DFT results

Within rev-vdW-DF2, Al(N(CH3)2)2(acac) on Al/Ni-terminated NiAl(110) (acac: acetylacetonate) is found to have a nearest surface Ni distance from adsorbate Al of 2.67 Å, a minimum Al-Al bond length between adsorbate and surface of 3.05 Å, a nearest surface Al distance from adsorbate N of 2.04 Å, a longest C-C bond length in the adsorbate of 1.50 Å, a maximum Al-O bond length within the adsorbate of 1.93 Å and a maximum C-O bond length within the adsorbate of 1.30 Å.